Formula, Space group, Case, Functional, Result, lab value
rock-salt MgO(100)/cubic GaN(100) heterojunction, -, -, r2SCAN+rVV10 with HSE06 band edges, barrier height for holes going from MgO to GaN -1.91 eV; barrier height for electrons going from GaN to MgO 1.78 eV, "the interface of MgO with GaN: valence band offset = 1.06 eV (in size, (0001) face, MgO on GaN(0001), photoemission), conduction band offset = 3.3 eV (in size, (0001) face, MgO on GaN(0001), photoemission)"
Sr₂BeSi₂O₇, "C2/c, no. 15", (110) face, r2SCAN, γ_surf 0.90 J/m^2, -
V₂B, "I4/mcm, no. 140", -, r2SCAN, average volume per atom 10.4 A^3/atom, -
MgVO2, R-3m, -, r2SCAN, maximum on-site magnetic moment 2.08 μB; magnetisation μ_0M 0.00 T; min(E_non-FM) − E_FM -343 meV per magnetic atom, -